1. C6H10Br2N2Pt [P21/c]: HSE06+D3 minimum first-shell coordination distance d_min of Br 2.429 Å, distance from Br to its farthest first-shell neighbor 2.523 Å
2. WCl3Br [C2/m]: r2SCAN+D3(BJ) minimum first-shell coordination distance d_min of Br 2.658 Å, distance from Br to its farthest first-shell neighbor 2.658 Å